Calculated properties

According to DFT (PBEsol), Ni5Pb (space group R32, no. 155) has a lattice parameter a of 4.471 Å, a lattice parameter c of 12.72 Å, a calculated density of 11.32 g/cm^3 and an average nearest-neighbour interatomic distance of 2.521 Å.
At the r2SCAN meta-GGA level, In5N4P (space group R3m) shows a lattice parameter a of 3.635 Å, a lattice parameter c of 45.47 Å, a calculated density of 6.330 g/cm^3, an average nearest-neighbour interatomic distance of 2.197 Å, a shortest N–neighbor distance in the first coordination shell of 2.144 Å and a maximum first-shell bond length around nitrogen of 2.208 Å.
According to r2SCAN meta-GGA, Br2I4NaRb2Rh (space group C2/m, no. 12) (P = 1 GPa) has a lattice parameter a of 13.16 Å, a b-axis length of 7.731 Å, a lattice parameter c of 7.012 Å, a calculated density of 4.574 g/cm^3, an average nearest-neighbour interatomic distance of 2.787 Å and a shortest Rb–neighbor distance in the first coordination shell of 3.372 Å.
According to DFT (PBEsol), GeIrLaN (space group P4/nmm, no. 129) has a lattice parameter a of 4.028 Å, a lattice parameter c of 8.452 Å, a calculated density of 10.12 g/cm^3 and an average nearest-neighbour interatomic distance of 2.127 Å.
At the r2SCAN meta-GGA level, C3Si5 (space group I-42m, no. 121) (-1.5% [001] uniaxial strain) shows a lattice parameter a of 4.664 Å, a lattice parameter c of 9.070 Å, a calculated density of 2.970 g/cm^3, an average nearest-neighbour interatomic distance of 1.958 Å, a shortest C–neighbor distance in the first coordination shell of 1.906 Å and a maximum first-shell bond length around carbon of 1.958 Å.
According to DFT (PBEsol), CdSbAs (space group R3m) has a lattice parameter a of 3.842 Å, a lattice parameter c of 17.04 Å, a calculated density of 7.070 g/cm^3, an average nearest-neighbour interatomic distance of 2.806 Å and a mean separation ⟨d⟩ between cadmium and its 6 closest neighbors of 2.991 Å.
At the r2SCAN meta-GGA level, CsFH2Sr (space group P4/mmm, no. 123) (+1% biaxial strain parallel to (001)) shows a lattice parameter a of 4.895 Å, a lattice parameter c of 4.754 Å, a calculated density of 3.521 g/cm^3, an average nearest-neighbour interatomic distance of 2.612 Å, a shortest F–neighbor distance in the first coordination shell of 2.377 Å and a maximum first-shell bond length around fluorine of 2.377 Å.
According to r2SCAN meta-GGA, AsRbZn (space group P-6m2, no. 187) has a lattice parameter a of 4.228 Å, a lattice parameter c of 5.494 Å, a calculated density of 4.407 g/cm^3 and an average nearest-neighbour interatomic distance of 2.852 Å.
At the r2SCAN meta-GGA level, VW (space group Cmmm) shows a lattice parameter a of 3.087 Å, a b-axis length of 4.434 Å, a lattice parameter c of 4.264 Å, a calculated density of 13.36 g/cm^3, an average nearest-neighbour interatomic distance of 2.632 Å and a minimum distance from W to any other atom of 2.632 Å.
At the DFT (PBEsol) level, AgAlCuPt (space group P42/mmc, no. 131) shows a lattice parameter a of 3.981 Å, a calculated density of 11.52 g/cm^3 and an average nearest-neighbour interatomic distance of 2.676 Å.
At the r2SCAN meta-GGA level, ordered Mg0.5Hg0.5Te (space group P3m1, no. 156) (P = 3 GPa) shows a lattice parameter a of 4.515 Å, a lattice parameter c of 7.349 Å, a calculated density of 6.145 g/cm^3, an average nearest-neighbour interatomic distance of 2.750 Å, a shortest Hg–neighbor distance in the first coordination shell of 2.788 Å and a maximum first-shell bond length around mercury of 2.792 Å.
According to rVV10, HTeTl (space group P-1, no. 2) (+1.6% biaxial strain parallel to (100)) has a lattice parameter a of 4.548 Å, a b-axis length of 4.630 Å, a lattice parameter c of 10.07 Å, a calculated density of 6.060 g/cm^3, an average nearest-neighbour interatomic distance of 2.221 Å and a shortest H–neighbor distance in the first coordination shell of 0.753 Å.
According to r2SCAN meta-GGA, CuMgO2 (space group Cmme, no. 67) (-1.5% [010] uniaxial strain) has a lattice parameter a of 6.064 Å, a b-axis length of 8.100 Å, a lattice parameter c of 3.042 Å, a calculated density of 5.327 g/cm^3, an average nearest-neighbour interatomic distance of 1.991 Å and a shortest Cu–neighbor distance in the first coordination shell of 1.946 Å.
At the r2SCAN meta-GGA level, Mg3N4SnSr (space group Cm, no. 8) shows a lattice parameter a of 12.08 Å, a b-axis length of 3.453 Å, a lattice parameter c of 8.530 Å, a calculated density of 4.379 g/cm^3, an average nearest-neighbour interatomic distance of 2.122 Å and a cell angle beta (conventional cell) of 134.4 deg.
At the HSE06 hybrid DFT level, Be2MgS4Zn (space group P-42m, no. 111) (-1% biaxial strain parallel to (001)) shows a lattice parameter a of 5.089 Å, a lattice parameter c of 5.375 Å, a calculated density of 2.815 g/cm^3, an average nearest-neighbour interatomic distance of 2.195 Å, a shortest Zn–neighbor distance in the first coordination shell of 2.338 Å and a maximum first-shell bond length around zinc of 2.338 Å.
When IBr (orthorhombic, Cmc21) at ambient pressure is measured, the density is 4.3 g/cm³ (298 K). According to rVV10, IBr (iodine(I) bromide) (space group P21/c, no. 14) (P = 1 GPa) has a lattice parameter a of 11.87 Å, a b-axis length of 4.203 Å, a lattice parameter c of 12.80 Å, a calculated density of 4.991 g/cm^3, an average nearest-neighbour interatomic distance of 2.694 Å and a shortest I–neighbor distance in the first coordination shell of 2.624 Å.